Calculated properties

Compound & Symmetry & System & Theory & Remark & Result \\
\hline
RuIr$_3$O$_8$ & Immm & - & r2SCAN+rVV10 & - & E$_f$ -1.05 eV per atom \\
Au$_6$PdMg$_2$ & C2/m & (010) surface plane, 3.9 Å film & PBEsol & - & electron work function 4.70 eV \\
Ni$_3$Ru$_5$ & P-6m2 & Ag atom occupying a Ru lattice site (site 2 of 3), 5% Ag & r2SCAN & - & lattice constant a 2.664 Å; lattice constant c 16.46 Å; doped-site bond distance d$_{avg}$, averaged over the 12 nearest neighbours 2.663 Å; relative change in volume per atom 0.768 % \\
Ni$_4$Co$_3$Fe & R3m & (11-20) surface plane, 6.1 Å film & r2SCAN & - & near-Fermi-level density of states (DOS, window half-width ≈ 0.2 eV) 0.875 states/eV per atom; near-E$_F$ spin polarization -66.87 %; max. atomic spin moment m$_s$ 3.258 Bohr magnetons \\
ZnMnCs$_2$F$_6$ & Fm-3m & Al atom occupying a Zn lattice site, 1 in 4 & optPBE-vdW & doubtful: the moment doesn't fit the electron count, so bands are partly filled on this k-mesh & M$_{tot}$ per cell 19.54 Bohr magnetons; max. atomic spin moment m$_s$ 4.500 Bohr magnetons \\
LaSbO$_4$ & I4$_1$/a & (001) surface plane, 8.7 Å film & HSE06 & - & calculated minimum direct band gap 4.657 eV \\
PtRh$_2$Ir & R-3m & (11-20) surface plane, 6.8 Å film & HSE06 & - & near-Fermi-level density of states (DOS, window half-width ≈ 0.2 eV) 0.772 states/eV per atom \\
WY$_3$O$_7$ & C222$_1$ & Se atom occupying an O lattice site (site 2 of 5), 1 in 28 & HSE06 & doubtful: it includes the strain energy of another functional's geometry & substitution energy 4.80 eV \\
MoTi$_4$C$_4$N & R-3m & Bi atom occupying a Mo lattice site, 1 in 4 & r2SCAN+SOC & doubtful: it includes the strain energy of another functional's geometry & substitution energy 8.31 eV \\
V2TiO5 & Cmcm & (001) surface, 14.6 Å film & r2SCAN & - & valence band maximum below the vacuum level 3.85 eV \\
cuprite (Cu$_2$O) & - & Rh atom occupying a Cu lattice site, 1 in 16 & LDA & doubtful: it includes the strain energy of another functional's geometry & substitution energy 1.30 eV \\
ordered Ga$_{0.5}$Al$_{0.5}$P & R-3m & (11-20) surface plane, 5.8 Å film & HSE06 & - & mean distance to the closest neighbouring atom 2.271 Å; vertical distance between the film's topmost and bottommost nuclei 4.247 Å; minimum nearest-neighbour distance 2.171 Å \\
NiNbSi$_2$ & P4/nmm & - & PBEsol & - & bulk modulus 185 GPa \\
Sn$_3$NiPd$_2$La$_3$ & P-62m & - & PBEsol & without LO-TO splitting & highest-frequency Γ mode without LO–TO splitting 187 1/cm \\
In$_3$PSb$_2$ & P-3m1 & (11-20) surface plane, 6.0 Å film & HISS & - & electron work function 4.31 eV \\
TiNb2Ru3 & P4/mmm & Ta substituting for Ti, 1 in 4 & r2SCAN & - & lattice constant a 3.061 Å; lattice constant c 9.869 Å; doped-site bond distance d$_{avg}$, averaged over the 8 nearest neighbours 2.660 Å; relative change in volume per atom 0.829 % \\
BaRu2BP & I4mm & neutral B vacancy, 25-atom cell & r2SCAN & - & average outward displacement of the defect's nearest neighbors 0.044 Å; largest displacement of a host atom 0.050 Å \\
TiS & P-6m2 & Br atom occupying a S lattice site, 1 in 18 & BLYP & - & near-Fermi-level density of states (DOS, window half-width ≈ 0.4 eV) 0.403 states/eV per atom \\
Fe$_3$MoHf$_2$ & R-3m & neutral Fe-on-Hf antisite, 24-atom cell, from the pure elements & r2SCAN & not the ground state & E$_{form}$ 1.41 eV \\
Nb$_4$GeSe$_8$ & P-1 & neutral Ge-on-Nb antisite (site 1 of 2), 26-atom cell, from the pure elements & HSE06 & doubtful: it includes the strain energy of another functional's geometry & E$_{form}$ 3.85 eV \\
LaScNiS3 & P21/m & - & r2SCAN+rVV10 & - & E$_f$ -2.00 eV per atom \\
PbRuO3 & P21/m & - & rVV10 & doubtful & electron effective mass 3.20 m_e \\
Zr$_4$N & Cmce & (110) surface plane, 8.4 Å film & PET-OMat-S (machine-learned potential) & - & specific surface energy 1.89 J/m2 \\
Hf5Ga & Cmmm & Pb substituting for Ga, 1 in 6 & r2SCAN & - & lattice constant a 4.349 Å; length of lattice vector b 13.52 Å; lattice constant c 4.289 Å; doped-site bond distance d$_{avg}$, averaged over the 12 nearest neighbours 3.152 Å; relative change in volume per atom 1.332 % \\